Computed values

Task: estimate the HSEsol result for Sr4SnSi2GeO12 (P1) (remark: doubtful: it includes the strain energy of another functional's geometry).
Answer: energy of mixing from Sr2SiGeO6 and Sr2SnSiO6 in the P21 structure 3.067 meV/atom